{"formula": "(0001) surface of β-Si₃N₄ covered by 6.0 NH₂ and 6.0 NH per nm²", "case": "reaction N-Hf(C5H5)(NMe2)2* + NH3 → N-Hf(C5H5)(NH2)(NMe2)* + HNMe2 (co-reactant's ligand exchange; following N-H* + HfCp(NMe2)3 → N-Hf(C5H5)(NMe2)2* + HNMe2; the grafted Hf is bonded to one NH of the surface), 1.50 nm² cell", "xc": "transition-state theory on RPBE//r2SCAN+rVV10", "remark": "r2SCAN+rVV10 missed its lab check on barriers", "log10 of the rate of crossing the barrier in s⁻¹ (from the gas at 1 Torr, per free site, 100 °C)": -12.0, "log10 of the rate of crossing the barrier in s⁻¹ (from the gas at 1 Torr, per free site, 200 °C)": -9.0, "log10 of the rate of crossing the barrier in s⁻¹ (from the gas at 1 Torr, per free site, 300 °C)": -7.0, "log10 of the rate of crossing the barrier in s⁻¹ (from the gas at 1 Torr, per free site, 400 °C)": -5.6}
{"formula": "hydrogen-passivated (2×1) reconstruction of the silicon (001) surface, outside the reaction site", "case": "reaction Si2H6(g) → Si2H5* + H* (dissociative adsorption) at the two atoms of one dimer (bare Ge and bare Ge), 2.36 nm² cell", "xc": "transition-state theory on r2SCAN+rVV10", "remark": "this method missed its lab check on barriers", "log10 of the rate of crossing the barrier in s⁻¹ (from the gas at 1 Torr, per free site, 400 °C)": 1.5, "log10 of the rate of crossing the barrier in s⁻¹ (from the gas at 1 Torr, per free site, 600 °C)": 1.6, "log10 of the rate of crossing the barrier in s⁻¹ (from the gas at 1 Torr, per free site, 800 °C)": 1.8, "log10 of the rate of crossing the barrier in s⁻¹ (from the gas at 1 Torr, per free site, 1000 °C)": 1.9, "log10 of the rate constant of crossing the barrier in s⁻¹ (from the adsorbed state, 400 °C)": 9.2, "log10 of the rate constant of crossing the barrier in s⁻¹ (from the adsorbed state, 600 °C)": 9.9}
{"formula": "(111)-oriented silicon in which every top surface atom carries one H atom", "case": "etch step (*Si)3Si(NH2) + HF(g) → (*Si)2SiF(NH2) + *SiH (HF breaking the Si-Si back bond), 1.15 nm² cell", "xc": "transition-state theory on HSE06-D3(BJ)//r2SCAN+rVV10 with a CCSD(T) cluster correction", "remark": "r2SCAN+rVV10 missed its lab check on barriers", "log10 of the rate of crossing the barrier in s⁻¹ (from the gas at 1 Torr, per free site, 25 °C)": -27.5, "log10 of the rate of crossing the barrier in s⁻¹ (from the gas at 1 Torr, per free site, 250 °C)": -14.7, "log10 of the rate of crossing the barrier in s⁻¹ (from the gas at 1 Torr, per free site, 600 °C)": -7.7, "log10 of the rate constant of crossing the barrier in s⁻¹ (from the adsorbed state, 25 °C)": -24.1, "log10 of the rate constant of crossing the barrier in s⁻¹ (from the adsorbed state, 250 °C)": -8.5, "log10 of the rate constant of crossing the barrier in s⁻¹ (from the adsorbed state, 600 °C)": -0.1}
{"formula": "amorphous SiO₂ with 4.1 OH groups per square nanometer", "case": "reaction O-SiPh(OMe)2* + H2O → O-SiPh(OH)(OMe)* + MeOH (co-reactant's ligand exchange; following O-H* + SiPh(OMe)3 → O-SiPh(OMe)2* + MeOH; the grafted Si is bonded to one O of the surface), 1.45 nm² cell", "xc": "transition-state theory on HSE06-D3(BJ)//r2SCAN+rVV10", "remark": "r2SCAN+rVV10 missed its lab check on barriers; a higher saddle may lie on the way; one patch of a glass that a learned potential made", "log10 of the rate of crossing the barrier in s⁻¹ (from the gas at 1 Torr, per free site, 100 °C)": -7.8, "log10 of the rate of crossing the barrier in s⁻¹ (from the gas at 1 Torr, per free site, 200 °C)": -6.0, "log10 of the rate of crossing the barrier in s⁻¹ (from the gas at 1 Torr, per free site, 300 °C)": -4.8, "log10 of the rate of crossing the barrier in s⁻¹ (from the gas at 1 Torr, per free site, 400 °C)": -4.0, "log10 of the rate constant of crossing the barrier in s⁻¹ (from the adsorbed state, 100 °C)": -3.6, "log10 of the rate constant of crossing the barrier in s⁻¹ (from the adsorbed state, 200 °C)": -0.4}
{"formula": "Ge(111) with a full layer of Cl, one on each top Ge atom", "case": "etch step (*Ge)3GeCl + HCl(g) → (*Ge)2GeCl2 + *GeH (HCl breaking the Ge-Ge back bond), 1.25 nm² cell", "xc": "transition-state theory on r2SCAN+rVV10", "remark": "this method missed its lab check on barriers", "log10 of the rate of crossing the barrier in s⁻¹ (from the gas at 1 Torr, per free site, 25 °C)": -37.1, "log10 of the rate of crossing the barrier in s⁻¹ (from the gas at 1 Torr, per free site, 250 °C)": -20.1, "log10 of the rate of crossing the barrier in s⁻¹ (from the gas at 1 Torr, per free site, 600 °C)": -11.0, "log10 of the rate constant of crossing the barrier in s⁻¹ (from the adsorbed state, 25 °C)": -30.8}
{"formula": "a-HfO₂ with 6.7 F/nm²", "case": "ligand transfer F* + Al(CH3)3 → CH3* + AlF(CH3)2, which hands CH3 to a top Hf atom (originally bonded to 5 F and 1 O), 1.19 nm² cell", "xc": "transition-state theory on r2SCAN+rVV10", "remark": "this method missed its lab check on barriers; a higher saddle may lie on the way; a lower path may exist; one patch of a glass that a learned potential made; the products lie above the transition state; the surface is metastable, as it has a lower form", "log10 of the rate of crossing the barrier in s⁻¹ (from the gas at 1 Torr, per free site, 350 °C)": 3.8, "log10 of the rate constant of crossing the barrier in s⁻¹ (from the adsorbed state, 150 °C)": 6.1, "log10 of the rate constant of crossing the barrier in s⁻¹ (from the adsorbed state, 250 °C)": 7.2, "log10 of the rate constant of crossing the barrier in s⁻¹ (from the adsorbed state, 350 °C)": 8.0}
{"formula": "clean (111) surface of palladium", "case": "etch step HF(g) → F (on 3 Pd) + H (on 3 Pd) (HF breaking its H-F bond), 1.05 nm² cell", "xc": "transition-state theory on rev-vdW-DF2//r2SCAN+rVV10", "remark": "not checked against measurements; its electronic state is in doubt", "log10 of the rate of crossing the barrier in s⁻¹ (from the gas at 1 Torr, per free site, 25 °C)": -5.6, "log10 of the rate of crossing the barrier in s⁻¹ (from the gas at 1 Torr, per free site, 250 °C)": -1.8, "log10 of the rate of crossing the barrier in s⁻¹ (from the gas at 1 Torr, per free site, 600 °C)": 0.5, "log10 of the rate constant of crossing the barrier in s⁻¹ (from the adsorbed state, 25 °C)": -0.2, "log10 of the rate constant of crossing the barrier in s⁻¹ (from the adsorbed state, 250 °C)": 4.8}
{"formula": "bilayer-stepped 4H-SiC(0001), otherwise H-saturated", "case": "reaction C2H4(g) → C2H4* (addition to dangling bonds; one C atom bonds to the bare site) at a bare C atom at a step's edge, a neighbouring C bears H, 2.62 nm² cell", "xc": "transition-state theory on RPBE//r2SCAN+rVV10", "remark": "r2SCAN+rVV10 missed its lab check on barriers", "log10 of the rate of crossing the barrier in s⁻¹ (from the gas at 1 Torr, per free site, 1100 °C)": -0.5, "log10 of the rate of crossing the barrier in s⁻¹ (from the gas at 1 Torr, per free site, 1350 °C)": 0.0, "log10 of the rate of crossing the barrier in s⁻¹ (from the gas at 1 Torr, per free site, 1600 °C)": 0.4}
{"formula": "GaAs(100)-(2×2), ending in As dimers with one H each", "case": "etch step *AsH + HBr(g) → Br (on 2 Ga) + *AsH-H (HBr splitting its H-Br bond), 1.28 nm² cell", "xc": "transition-state theory on r2SCAN+rVV10", "remark": "not checked against measurements", "log10 of the rate of crossing the barrier in s⁻¹ (from the gas at 1 Torr, per free site, 25 °C)": -2.9, "log10 of the rate of crossing the barrier in s⁻¹ (from the gas at 1 Torr, per free site, 250 °C)": -0.4, "log10 of the rate of crossing the barrier in s⁻¹ (from the gas at 1 Torr, per free site, 600 °C)": 1.1, "log10 of the rate constant of crossing the barrier in s⁻¹ (from the adsorbed state, 25 °C)": 1.1, "log10 of the rate constant of crossing the barrier in s⁻¹ (from the adsorbed state, 250 °C)": 6.0, "log10 of the rate constant of crossing the barrier in s⁻¹ (from the adsorbed state, 600 °C)": 8.7}
{"formula": "clean (110) surface of InAs", "case": "etch step HBr(g) → Br (on 1 In) + H (on 1 As) (HBr splitting its H-Br bond, starting over In and As), 1.57 nm² cell", "xc": "transition-state theory on r2SCAN+rVV10", "remark": "not checked against measurements", "log10 of the rate of crossing the barrier in s⁻¹ (from the gas at 1 Torr, per free site, 600 °C)": 4.2, "log10 of the rate constant of crossing the barrier in s⁻¹ (from the adsorbed state, 25 °C)": 10.1, "log10 of the rate constant of crossing the barrier in s⁻¹ (from the adsorbed state, 250 °C)": 10.7, "log10 of the rate constant of crossing the barrier in s⁻¹ (from the adsorbed state, 600 °C)": 11.1}